Simulation summary

Q: What does DFT-PBE give for the ZnSiO3 (100) surface [C2/m] (17.8 Å slab)?
A: The mean distance to the nearest neighbour is 1.810 Å, the distance between the film's outermost nuclei is 17.10 Å and the shortest distance between two atoms is 1.658 Å.

Task: estimate the PW91 result for the (10-10) surface of Fe2P-type Pt2Ge [P-62m] (17.8 Å film).
Answer: density of states within about 0.2 eV of the Fermi level 0.279 states/eV per atom

Q: What does r2SCAN+SOC give for the (001) surface of rock-salt HfC [Fm-3m] (9.3 Å film)?
A: The surface energy is 1.90 J/m2.
As measured, HfC (phase not stated) has a mean surface energy of 1.825 J/m² (1773 K, multiphase equilibrium).

Task: estimate the PBE0@PBE result for the (010) surface of HfSnO4 [P21/m] (7.0 Å film).
Answer: ionization energy 8.85 eV

Q: What does PBE+D3(BJ) give for SnPt3S2Se6 [P2/m]?
A: The energy of formation is -0.39 eV/atom.

Q: What does AM05 give for the neutral V_N defect (site 3 of 6) in InAl2N3 [P3m1] (relative to the pure elements, supercell of 48 atoms) (remark: doubtful: it includes the strain energy of another functional's geometry)?
A: The defect formation energy is 1.55 eV.

Q: What does MS2 give for the tetragonal SiS2 (110) surface (13.3 Å slab)?
A: The calculated band gap is 2.77 eV.

Task: estimate the MACE-MPA-0 (machine-learned potential) result for the MnRuP2 (010) surface [Pmc2_1] (12.2 Å slab).
Answer: surface energy 2.38 J/m2

Q: What does rev-vdW-DF2 give for a neutral W vacancy (next to 6 S) in WSSe [P-6m2] (24-atom cell)?
A: The mean outward shift of the defect site's first shell of neighbours is 0.031 Å and the largest shift of a host atom is 0.084 Å.

Task: estimate the DFT-PBE result for the (100) surface of costibite CoSbS [Pmn21] (7.2 Å film) (remark: doubtful: it includes the strain energy of another functional's geometry).
Answer: surface energy 1.05 J/m2

Task: estimate the WC result for the (111) surface of vacancy-ordered double perovskite Rb2SnBr6 [Fm-3m] (6.1 Å film).
Answer: ionization energy 6.28 eV

Q: What does r2SCAN+rVV10 give for Cl substituting for O in rutile GeO2 [P42/mnm] (1 in 16) (remark: doubtful: it includes the strain energy of another functional's geometry)?
A: The substitution energy is 5.69 eV.

Task: estimate the DFT-PBEsol result for the Ag_Ni defect (next to 4 Ni and 6 Si) in CoNi3Si4 [Pmn2_1] (dopant: Ag, 8.33%).
Answer: density of states within about 0.4 eV of the Fermi level 0.295 states/eV per atom

Task: estimate the DFT-PBE result for the zinc-blende CuCl (110) surface [F-43m] (16.9 Å slab).
Answer: ionization energy 5.37 eV

Task: estimate the DFT-PBE result for La2Ni4Zn3Ge3 [P6/mmm].
Answer: calculated band gap 0.00 eV

Task: estimate the DFT-PBE result for TiSi2O6 [C222].
Answer: energy of formation -2.78 eV/atom